Simulation summary

Compound  Symmetry  System  Theory  Calculated band gap [eV]
CdMg2TeSe2  No. 4  -  PBEsol  1.8
ordered Ga0.25Sc0.25In0.5N  No. 8  -  HSE06  2.2
In7P2As4Sb  No. 160  -  HSE06  0.0
wurtzite-derived MoZn3N4  -  -3% biaxial strain in the (001) plane, other dimensions held  r²SCAN0  4.3